Calculated properties

r²SCAN predicts that the Al$_{Si}$–Sb$_{Si}$ complex in diamond cubic elemental silicon (in its lowest form at each charge) has a lowest principal elastic dipole moment at charge 0 (positive sign: defect expands the lattice) of 9.3 eV, a second-largest principal component of the elastic dipole tensor for charge state 0 (positive if the defect expands the lattice) of 10.2 eV and a largest eigenvalue of the defect force-dipole tensor at charge 0 (positive when the defect expands the lattice) of 10.2 eV.

RPBE//r2SCAN+rVV10 gives the ligand transfer F* + SiH2Cl2 → Cl* + SiH2FCl, which hands Cl to a top Ga atom (originally bonded to 3 F and 2 O) on fluorinated β-Ga2O3(010), with 11.6 F per nm² (1.37 nm² cell) (remark: not checked against measurements; the ligand ends on another atom; the surface is metastable, as it has a lower form) an energy change from the most tightly bound state found to the separated products of -0.05 eV.

B2GP-PLYP-D3(BJ)//ωB97X-D3(BJ) gives the gas-phase dissociation Pt(CO)3(CNMe) → Pt(CO)2(CNMe) + CO (CNMe: methyl isocyanide) (remark: not checked against measurements) a dissociation energy at 0 K of 0.73 eV.

r²SCAN predicts that layered hexagonal (held flat) GaN with Li on 4.17% of the cation sites and Ti on 8.33% of the cation sites (stress-free, one quasi-random Ga42Ti4Li2N48 cell) (remark: not checked against measurements) has an E − E$_{wz}$ of 382.2 meV per formula unit.

r²SCAN predicts that an O atom (bonded to 2 In, 1 Ga and 1 Zn at 1.97 to 2.18 Å) in amorphous In-Ga-Zn oxide (In:Ga:Zn = 3:2:1) (defect-free, quenched sample 5) (remark: such values missed their lab check; a learned potential made the glass) has a C_Q(¹⁷O) of -2.19 MHz and an EFG asymmetry parameter η of 0.53.

r2SCAN molecular dynamics gives one impact of a neutral 50 eV Ar atom on fluorinated ($\bar{1}$11)-oriented surface of monoclinic-phase HfO$_{2}$ with fluorine at 18.3 atoms per square nanometre (incident along the normal, aimed at a point 0.1 Å from the highest atom, which is F, on a line that passes 0.08 Å from F 1.8 Å above the top and 0.69 Å from Hf at the top, slab at 0 K, depths below the host's highest atom, negative above it) (remark: one trajectory, not a mean) a slab kinetic energy at 0.8 fs of 0.00 eV, a slab kinetic energy at 5 fs of 0.00 eV, a slab kinetic energy at 9.2 fs of 0.04 eV, a slab kinetic energy at 13.7 fs of 2.52 eV, a slab kinetic energy at 17.1 fs of 11.22 eV and a slab kinetic energy at 22.4 fs of 22.17 eV.

r²SCAN predicts that diffusion of the N vacancy along the Σ11 (113)[1-10] symmetric tilt grain boundary in rock-salt TiN (remark: not checked against measurements) has a migration barrier E$_{m}$, [1$\bar{1}$0] direction of 0.96 eV, a migration barrier E$_{m}$, [33$\bar{2}$] direction of 2.46 eV, a minimum migration barrier over directions, relative to the bulk value of -2.82 eV and a migration barrier in the easiest direction minus the bulk's, plus the segregation energy of -2.72 eV.

LAK on r2SCAN geometries gives a Ga atom (with a share of the trapped electrons; neighbours O at 1.86 and 1.94 Å; H at 1.59 Å; nearest metal Zn at 2.39 Å; 1.39 Å from the defect) at an O vacancy with one H 2.4 Å away (charge -1; as H on metal; the missing O was bonded to 1 Ga and 2 Zn; the metals nearest to the vacant site are Ga at 1.4 Å, Zn at 1.6 Å, Zn at 1.7 Å, Ga at 3.3 Å and Ga at 3.4 Å) in amorphous Ga-Zn oxide (Ga:Zn = 1:1) (remark: such values missed their lab check; a learned potential made the glass; metals trap two of the electrons) a C_Q(⁷¹Ga) of 21.0 MHz and an EFG asymmetry parameter η of 0.72.

transition-state theory on PBEsol with r2SCAN+rVV10's prefactor gives a single Ni adatom on 3% biaxially tensile-strained Mo(110) (remark: not checked against measurements) a single-path hopping rate in the most favourable direction at 25 °C of 47000 s⁻¹, a single-path hopping rate in the most favourable direction at 100 °C of 1.5e+06 s⁻¹, a single-path hopping rate in the most favourable direction at 250 °C of 7.3e+07 s⁻¹ and a single-path hopping rate in the most favourable direction at 400 °C of 6.3e+08 s⁻¹.

rev-vdW-DF2 gives an ordered monolayer of the sulfonic acid C12H26O3S (R-SO3H → RSO3* + H*, R = dodecyl, H* on a surface anion) on rutile TiO$_{2}$, clean (110) surface (3.49 molecules per nm², 2 per cell) (remark: this kind of calculation missed its lab check; sensitive to the slab's thickness; such tilts were far too large) a tail tilt ⟨θ⟩ from the surface normal of 51.5 °.

HSE predicts that Mo on Sn's site in rutile SnO2 (space group P42/mnm) (in its lowest form at each charge) (remark: not checked against measurements) has a relaxation volume in charge state +1 with the Fermi level at the valence band maximum of -4.5 Å³ and a relaxation volume in charge state +1 with the Fermi level at the conduction band minimum of 4.3 Å³.

r²SCAN predicts that substitutional Ga on an Hf site near the amorphous HfO$_{2}$/amorphous InGaZnO$_{4}$ interface (1.7 Å into the amorphous HfO2 from interface 2, at a site bonded to 6 O) (remark: one site in one model; a metastable level in HSE06; the same calculation in HSE06 missed its lab check) has a thermodynamic transition level ε(0/-1) relative to the valence band maximum of amorphous InGaZnO$_{4}$ of 0.82 eV.

r2SCAN on HSE06 geometries gives the N$_{O}$–N$_{O}$ complex in zirconium(IV) silicate (ZrSiO$_{4}$) (space group I4$_{1}$/amd) (charge -1, spin 1/2, about C1 symmetry, nucleus: N with 1 Si at 1.66 Å and 2 Zr at 2.04 to 2.19 Å, part of the defect, 2.76 Å from the atom with the most spin) (remark: this charge is never the stable one) a ¹⁴N nuclear quadrupole coupling constant of 1.24 MHz and a Voronoi spin population of the atom of 0.155 electrons.

transition-state theory on rev-vdW-DF2//r2SCAN+rVV10 gives the reaction CH3* + H* → CH4(g) (recombinative desorption) at two bonded surface atoms (In-CH3 and As-H) on otherwise adsorbate-free InAs(110) surface (1.57 nm² cell) (remark: r2SCAN+rVV10 missed its lab check on barriers) a base-10 logarithm of the barrier-crossing rate constant in s⁻¹ at 400 °C of 2.6, a base-10 logarithm of the barrier-crossing rate constant in s⁻¹ at 550 °C of 4.5 and a base-10 logarithm of the barrier-crossing rate constant in s⁻¹ at 700 °C of 5.8.

r²SCAN gives the amorphous oxide of Ga and Zn in the atomic ratio 2:1 (defect-free) (remark: such values missed their lab check; a learned potential made the glass) a ¹⁷O C_Q magnitude averaged over sites and over 8 quenched models of 4.76 MHz, a smallest site-averaged ¹⁷O C_Q magnitude among 8 quenched models of 4.62 MHz, a maximum over 8 quenched structures of the average absolute quadrupolar coupling C_Q for ¹⁷O of 4.89 MHz, a 1σ spread of the average magnitude of the ¹⁷O nuclear quadrupole coupling constant (C_Q) over 8 quenched structures of 0.09 MHz, a mean magnitude of the ⁶⁷Zn nuclear quadrupole coupling constant C_Q, averaged over 8 quenched samples of 23.6 MHz and a lowest average absolute ⁶⁷Zn quadrupole coupling constant C_Q of 8 quenched models of 19.7 MHz.

rev-vdW-DF2 predicts that substitutional Sc at the Zr site 4.6 Å below the Si-terminated ZrSi$_{2}$(021) surface (axes c < a < b) has a signed vertical distance of Sc above the clean slab's top atoms of -4.63 Å, a Sc displacement from the ideal lattice site of 0.02 Å, a distance between Sc and the closest Si atom of 2.70 Å, a partial charge on Sc from Bader analysis of 1.31 e and a largest shift in a host atom's position of 0.02 Å.

r²SCAN gives α-Ga$_{2}$O$_{3}$:Hf (R-3c) with 1.56% of Ga replaced by Hf (6.5 × 10^20 cm^-3) (periodic array of neutral dopants, at the undoped r2SCAN lattice, no spin-orbit coupling) (remark: the same calculation in HSE06 missed its lab check) a calculated energy gap change due to doping, between the band edges of host character of 0.049 eV.

transition-state theory on rev-vdW-DF2//r2SCAN+rVV10 gives the reaction La-O-H* + Zr(NMe2)4 → La-O-Zr(NMe2)3* + HNMe2 (next cycle's ligand exchange; following O-H* + LaCp3 → O-La(C5H5)2* + CpH and then O-La(C5H5)2* + H2O → O-La(C5H5)(OH)* + CpH and then O-La(C5H5)(OH)* + H2O → O-La(OH)2* + CpH; the grafted La is bonded to two O and two OH of the surface) on low-cristobalite SiO$_{2}$(101) carrying 4.9 single (Q³) SiOH groups per 100 Å² (1.63 nm² cell) (remark: r2SCAN+rVV10 missed its lab check on barriers; a barrierless path may exist; a lower path may exist; other bonds change too; the starting surface has a lower form) a log10(k/s⁻¹) from the adsorbed state at 100 °C of 1.9, a log10(k/s⁻¹) from the adsorbed state at 200 °C of 4.1, a log10(k/s⁻¹) from the adsorbed state at 300 °C of 5.5 and a log10(k/s⁻¹) from the adsorbed state at 400 °C of 6.4.

r²SCAN predicts that an In atom (bonded to 4 O and 1 H; to 6 O without the defect; 1.86 Å from the defect) at an O vacancy holding one H (charge -1; as H on metal; the missing O was bonded to 3 In and 1 Zn; nearest metals Zn at 1.7 Å, In at 1.9 Å, In at 2.0 Å, In at 2.4 Å and Ga at 3.7 Å) in amorphous indium gallium zinc oxide with an atomic ratio of In:Ga:Zn = 2:1:1 (remark: not checked against measurements; a learned potential made the glass; it may ionize in a larger cell; metals trap two of the electrons, and in HSE06 such forms are almost never as stable as charge +1; without the cell's charged background, about 0.2 eV higher per unit of positive charge; with the core hole its sign may differ) has an In 1s XPS binding energy shift (initial-state approximation) referenced to the mean of all In sites in the defect-free film of 0.05 eV and an initial-state indium 1s core-electron binding energy minus that of the same atom without the defect of 0.09 eV.

r²SCAN gives an O vacancy near the interface of amorphous HfO2 on amorphous SiO2 (2.0 Å into the amorphous HfO2 from interface 1) (remark: one site in one model; the glass itself may hold the carrier; the same calculation in HSE06 missed its lab check) a thermodynamic transition level ε(0/-1) relative to the valence band maximum of amorphous HfO$_{2}$ of 3.82 eV and a thermodynamic transition level ε(-1/-2) relative to the valence band maximum of amorphous HfO$_{2}$ of 4.00 eV.

r²SCAN predicts that an O atom (bonded to 3 In; 3.13 Å from the defect) at interstitial H (charge +1; as a hydroxyl; nearest metals Zn at 2.4 Å, In at 2.7 Å, In at 2.8 Å, Zn at 2.9 Å and Ga at 3.2 Å) in amorphous indium gallium zinc oxide with an atomic ratio of In:Ga:Zn = 1:4:1 (remark: not checked against measurements; a learned potential made the glass; without the cell's charged background, about 0.2 eV higher per unit of positive charge; with the core hole its sign may differ) has an O 1s XPS binding energy shift (initial-state approximation) referenced to the mean of all O sites in the defect-free film of -0.56 eV and an initial-state oxygen 1s core-electron binding energy minus that of the same atom without the defect of 0.14 eV.

harmonic transition-state theory on rev-vdW-DF2 gives the reaction AlI3* → AlI2* + I* on Al-terminated θ-CuAl2(001) precovered with 1.1 iPr-amd per nm² (1.83 nm² cell, iPr-amd: N,N'-diisopropylacetamidinate) (remark: this method missed its lab check on clean surfaces' barriers; the surface itself rearranges; the layer rearranges into a higher form than its reference, and a lower one may exist; may be too fast, as any rise to the separated fragments isn't counted) a log10 k$_{fwd}$ (s⁻¹) at 200 °C of 10.2, a log10 k$_{fwd}$ (s⁻¹) at 300 °C of 10.6, a log10 k$_{fwd}$ (s⁻¹) at 400 °C of 10.9 and a log10 of the unblocked reaction probability per gas-surface encounter at 300 °C (no blocking by the layer) of 0.0.

HSE06 on r2SCAN geometries gives an O atom (bonded to 1 In and 3 Zn; 2.54 Å from the defect) at an O vacancy holding one H (charge -1; as H on metal; the missing O was bonded to 4 Zn; nearest metals Zn at 1.6 Å, Zn at 1.6 Å, Zn at 1.8 Å, Zn at 2.1 Å and Zn at 3.3 Å) in amorphous In-Zn oxide (In:Zn = 1:2) (remark: such values missed their lab check; a learned potential made the glass; it may ionize in a larger cell; metals trap two of the electrons, and in HSE06 such forms are almost never as stable as charge +1) a C_Q(¹⁷O) of 2.17 MHz.

r2SCAN+rVV10 gives the reaction B-O + H2 → B-H + H-O of one molecule with one B-O bond in BSG (Si$_{30}$B$_{8}$O$_{72}$, B:Si = 4:15) (at one 1.36 Å bond picked as typical, with the attacked B bonded to 3 O, and the leaving O to 1 B and 1 Si at an angle of 149° to the bond) (remark: barely checked against measurements; the glass is a bond-switching model; probably about 0.2 eV too low, to judge by coupled cluster on molecules) an energy of the activated complex relative to the free gas and the bare glass of 2.03 eV and a reaction barrier measured from the molecule's most stable state beside the bond of 2.12 eV.